Q: What does r2SCAN+D3(BJ) give for BiSb3S2Se4 (space group Pm, No. 6) (remark: doubtful)?
A: The hole eff. mass (directional harmonic avg.) is 0.450 m₀.

Q: What does DFT-r2SCAN give for Zn3Mg2SSe4 (space group Imm2, No. 44)?
A: The hole eff. mass (directional harmonic avg.) is 0.492 m₀.

Q: What does rev-vdW-DF2 give for GaIn2AlSe2S2 (space group Cm, No. 8)?
A: The hole eff. mass (directional harmonic avg.) is 0.406 m₀.

Task: estimate the LAK result for aluminium antimonide (space group P42/mnm, No. 136).
Answer: hole eff. mass (directional harmonic avg.) 0.283 m₀
Experiment gives AlSb (F-43m) a hole mass of 0.4 m_e.

Task: estimate the GAM result for a nanosheet of LaAt3 (space group Cmcm, No. 63) (1 layer).
Answer: hole eff. mass (directional harmonic avg.) 0.363 m₀

Q: What does DFT-r2SCAN give for NiLuLiGe (space group F-43m, No. 216)?
A: The hole eff. mass (directional harmonic avg.) is 0.266 m₀.

Task: estimate the DFT-r2SCAN result for YSO (space group Cmce, No. 64).
Answer: hole eff. mass (directional harmonic avg.) 0.605 m₀

Q: What does r2SCAN+SOC give for K2CsCl3 (space group Immm, No. 71) (remark: doubtful)?
A: The hole eff. mass (directional harmonic avg.) is 1.712 m₀.

Task: estimate the DFT-PBEsol result for CdCu2I4 (space group Fmm2, No. 42).
Answer: hole eff. mass (directional harmonic avg.) 0.541 m₀

Q: What does DFT-r2SCAN give for Sr6SeTe5 (space group C2/m, No. 12)?
A: The hole eff. mass (directional harmonic avg.) is 0.401 m₀.

Task: estimate the optB88-vdW result for NbTaY2O8 (space group C2, No. 5).
Answer: hole eff. mass (directional harmonic avg.) 1.832 m₀

Task: estimate the DFT-r2SCAN result for Au3AgCa2Ge2S8 (space group P2, No. 3).
Answer: hole eff. mass (directional harmonic avg.) 0.564 m₀

Task: estimate the r2SCAN+D3(BJ) result for W2Ta2O11 (space group R-3m, No. 166) (remark: doubtful).
Answer: hole eff. mass (directional harmonic avg.) 2.261 m₀

Task: estimate the rVV10 result for Ti2ZrHfS8 (space group C2/m, No. 12) (remark: doubtful: the gap is so narrow that the bands may be inverted).
Answer: hole eff. mass (directional harmonic avg.) 0.595 m₀

Q: What does r2SCAN+SOC give for Al3In2P4Sb (space group Cm, No. 8)?
A: The hole eff. mass (directional harmonic avg.) is 0.275 m₀.

Q: What does HLE16 give for Al2GaInCu4S8 (space group Amm2, No. 38)?
A: The hole eff. mass (directional harmonic avg.) is 0.848 m₀ and the median photon energy hν for optical transitions is 6.948 eV.

Task: estimate the r2SCAN+D3(BJ) result for USeO5 (space group P21/m).
Answer: hole eff. mass (directional harmonic avg.) 2.442 m₀

Q: What does DFT (LDA) give for ZnSn3O4 (space group Amm2, No. 38)?
A: The hole eff. mass (directional harmonic avg.) is 0.810 m₀.

Task: estimate the vdW-DF2 result for SnMg4TeSe4 (space group Cm, No. 8) (remark: doubtful).
Answer: hole eff. mass (directional harmonic avg.) 1.210 m₀

Task: estimate the r2SCAN+D3(BJ)-ATM+SOC result for Zn2HgSSe2 (space group Imm2, No. 44).
Answer: hole eff. mass (directional harmonic avg.) 0.204 m₀

Task: estimate the mBEEF result for K2Sb2STe2Se (space group P1).
Answer: hole eff. mass (directional harmonic avg.) 1.740 m₀

Q: What does BEEF-vdW give for ReLiNaI6 (space group P312, No. 149) (remark: not the ground state; doubtful)?
A: The hole eff. mass (directional harmonic avg.) is 1.343 m₀.

Task: estimate the BEEF-vdW result for Sc2Sb2Se3S3 (space group Pm, No. 6).
Answer: hole eff. mass (directional harmonic avg.) 0.816 m₀ and alloy formation enthalpy from the P21/m parent compounds ScSbSe3 and ScSbS3 9.642 meV/atom

Q: What does DFT-r2SCAN give for YMoN3 (space group Ama2)?
A: The hole eff. mass (directional harmonic avg.) is 0.832 m₀.

Q: What does DFT-PBEsol give for AlGa2P2Sb (space group Cm, No. 8) (remark: doubtful)?
A: The hole eff. mass (directional harmonic avg.) is 0.183 m₀.

Task: estimate the r2SCAN+D3(BJ) result for Cd2Mg2S3Te (space group P3m1, No. 156).
Answer: hole eff. mass (directional harmonic avg.) 0.366 m₀

Q: What does mBJ give for LuScTaNbO8 (space group P2)?
A: The hole eff. mass (directional harmonic avg.) is 2.721 m₀.

Task: estimate the rVV10 result for a nanosheet of ZrGeSeTe3 (space group Cmc21, No. 36) (1 layer).
Answer: hole eff. mass (directional harmonic avg.) 0.449 m₀

Q: What does DFT-r2SCAN give for CdMg3KP3 (space group Pmm2, No. 25) (remark: doubtful)?
A: The hole eff. mass (directional harmonic avg.) is 0.641 m₀.

Task: estimate the r2SCAN+D3(BJ)-ATM result for Sr2PdO4 (space group Pbam).
Answer: hole eff. mass (directional harmonic avg.) 1.656 m₀

Task: estimate the DFT (LDA) result for In4TeSe2S (space group Pm, No. 6) (remark: doubtful: the gap is so narrow that the bands may be inverted).
Answer: hole eff. mass (directional harmonic avg.) 0.107 m₀

Task: estimate the rev-vdW-DF2 result for a nanosheet of ScSbS3 (space group P21/m, No. 11) (2 layers).
Answer: hole eff. mass (directional harmonic avg.) 0.663 m₀